r²SCAN on HSE06 geometries gives the Mo interstitial in α-Al2O3 (R-3c) (charge +1, spin 1/2, about Ci symmetry, nucleus: Al with 6 O at 1.84 to 1.98 Å, 3.69 Å from the atom with the most spin, mean of 2 alike) (remark: the isotropic part lacks core polarization) a ²⁷Al Fermi contact coupling A_iso of 2.67 MHz and a ²⁷Al anisotropic hyperfine constant b (A∥ = a + 2b) of 0.54 MHz.
PBEsol on rescaled r²SCAN geometries (VASP) gives Na in an interstitial site at the coherent twin boundary with (111) twin plane in cubic BP (F-43m) (rotation-type twin, total supercell charge +1) (remark: not checked against measurements; uncertain by about 0.005 eV from the potential step across the fault) a minimum segregation energy over sites in the planar fault, for the side of the polar fault on which the defect has the lower energy, negative if bound to the fault of -0.969 eV.
r2SCAN predicts that a Zn atom (bonded to 5 O; to 4 O without the defect; 3.49 Å from the defect) at an O vacancy holding one H (charge -1; as H on metal; the missing O was bonded to 1 In, 1 Ga and 2 Zn; nearest metals Ga at 1.5 Å, Zn at 1.9 Å, In at 2.0 Å, Zn at 2.7 Å and Zn at 2.8 Å) in In-Ga-Zn oxide (amorphous, 5:1:6 metal atomic ratio) (remark: such values missed their lab check; a learned potential made the glass; it may ionize in a larger cell; metals trap two of the electrons, and in HSE06 such forms are almost never as stable as charge +1) has a nuclear quadrupole coupling constant C_Q of ⁶⁷Zn of 15.6 MHz and a quadrupole asymmetry parameter η of 0.67.
TASK predicts that C on Si's site with added H near the interface of SiO2 on Si(001) (model 3) (3.6 Å into the Si from interface 1) (remark: one site in one model; shallow levels aren't counted) has an equilibrium charge state at EF = E_VBM of Si of 0.00 e and a stable charge state at the Si CBM of -1 e.
r²SCAN+rVV10 predicts that a gain peak (mostly the antisymmetric deformation of CH3 bonded to C; the higher in wavenumber of 2 such) in the infrared difference spectrum (after less before, reacting groups only, field normal to the surface, 20 cm-1 line width) of the step SiH3(NiPr2) → SiH3* + NiPr2* on bare Ru(0001) (1.0 nm² cell) (remark: not checked against measurements; the product may have lower forms) has an infrared intensity per cell of a single line as high as the gain peak of 4.5 km/mol.
r2SCAN gives an O atom (bonded to 1 Ga and 3 Zn; 3.34 Å from the defect) (the lower in coupling of 2 such) at interstitial H (charge -1; as a hydroxyl; nearest metals Zn at 2.4 Å, Ga at 2.4 Å, Zn at 2.4 Å, Zn at 2.6 Å and Ga at 3.2 Å) in amorphous Ga-Zn oxide (Ga:Zn = 1:1) (remark: such values missed their lab check; a learned potential made the glass; metals trap two of the electrons; includes a lasting rearrangement of the glass) a nuclear quadrupole coupling constant C_Q of ¹⁷O of -3.01 MHz and a quadrupole asymmetry parameter η of 0.74.
RPBE on r²SCAN geometries predicts that In at the Si position in orthorhombic iridium silicide (IrSi) (Pnma) (remark: not checked against measurements) has a solution energy of In relative to bulk In and bulk Si of 2.03 eV.
transition-state theory on PBEsol with r²SCAN+rVV10's prefactor predicts that a single Nb adatom at a close-packed step of Pt(100) (remark: the same calculation in r2SCAN+rVV10 missed its lab check on barriers; the adatom is metastable, as it's lower once it enters or rearranges the surface) has a hopping rate per path for step descent at 25 °C of 4e-24 s⁻¹, a hopping rate per path for step descent at 100 °C of 6.9e-17 s⁻¹, a hopping rate per path for step descent at 250 °C of 1.2e-08 s⁻¹ and a hopping rate per path for step descent at 400 °C of 0.00045 s⁻¹.
DD-r²SCAN gives a pair made of Sc at the Hf position and Sc at the Hf position in ordered Hf0.5Zr0.5O2 (Pc) (ordered alloy, ground-state structure in each charge state) (remark: not checked against measurements) a relaxation volume in charge state 0 of 3.6 Å^3, a rate of change of formation energy with (001) in-plane biaxial tensile strain at charge 0 of 4 meV/% and a ∂E_form/∂ε for [100] uniaxial loading with free lateral relaxation, tensile strain positive, charge 0 of 54 meV/%.
harmonic transition-state theory on optB88-vdW//rev-vdW-DF2 predicts that CH3CH2OH(ads) → CH3CHOH(ads) + H(ads) on Rh(111) at a CH2CHCH2 precoverage of 3.0 nm⁻² (1.01 nm² surface supercell) (remark: the same calculation in rev-vdW-DF2 missed its lab check on clean surfaces' barriers) has a lg(k_fwd/s⁻¹) at 200 °C of 4.3, a lg(k_fwd/s⁻¹) at 300 °C of 5.6, a lg(k_fwd/s⁻¹) at 400 °C of 6.5 and a log10 of the backward rate constant in site⁻¹ s⁻¹ at 300 °C and unit coverages of 7.9.
r2SCAN predicts that hexagonal indium nitride (InN) (P63mc) (hexagonal wurtzite, tensile loading parallel to [10-10], cell otherwise free to deform) has a transverse strain ε_[-12-10] under an applied tensile strain of 15% of -3.3 %, a transverse strain ε_[-12-10] under an applied tensile strain of 16.2% of -3.1 %, a transverse strain ε_[-12-10] under an applied tensile strain of 16.9% of -3.0 % and a transverse strain ε_[-12-10] under an applied tensile strain of 17.2% of -2.6 %.
r2SCAN gives a Zn atom (bonded to 5 O; to 4 O without the defect; 2.69 Å from the defect) at interstitial H (charge -1; as a hydroxyl; nearest metals Zn at 2.4 Å, Ga at 2.5 Å, In at 2.6 Å, Zn at 2.7 Å and Zn at 2.7 Å) in amorphous In-Ga-Zn oxide (In:Ga:Zn = 1:4:1) (remark: not checked against measurements; a learned potential made the glass; it may ionize in a larger cell; metals trap two of the electrons, and in HSE06 such forms are almost never as stable as charge +1; without the cell's charged background, about 0.2 eV higher per unit of positive charge; with the core hole its sign may differ) an initial-state Zn 1s core-level binding energy shift relative to the Zn average in the defect-free film of 0.08 eV and an initial-state chemical shift of the Zn 1s XPS binding energy from the same atom's defect-free value of 0.03 eV.